ordered W0.5Mo0.5SSe (space group C2/m, no. 12), free-standing 2D crystal, 3-layer by r2SCAN meta-GGA (remark: doubtful) => ionization potential 4.88 eV
ordered ZnS0.75Te0.25 (space group R3m, no. 160), (11-20) surface, film thickness 3.9 Å by HSE12s+SOC => ionization potential 6.56 eV
AuTlBr4 (gold thallium bromide) (space group C2/m, no. 12), free-standing 2D crystal, 2-layer by rVV10 => ionization potential 6.76 eV
CrSnO4 (chromium tin oxide) (space group I-4m2, no. 119), (100) surface, film thickness 7.6 Å by HSE06 hybrid DFT => ionization potential 6.98 eV
YZnAsO (space group R-3m, no. 166), (11-20) surface, film thickness 5.9 Å by r²SCAN+D3(BJ)-ATM => ionization potential 4.34 eV
BaYAgSe3 (barium yttrium silver selenide) (space group Cmcm, no. 63), (110) surface, film thickness 12.1 Å by DFT (PBEsol) => ionization potential 4.75 eV
BaAl2Te4 (space group P4/nbm), (101) surface, 13.1 Å film by r2SCAN meta-GGA => ionization potential 5.55 eV
V2Ti2O7 (vanadium titanium oxide) (space group C2/m, no. 12), (010) surface, film thickness 8.6 Å by HSE06 hybrid DFT => ionization potential 5.79 eV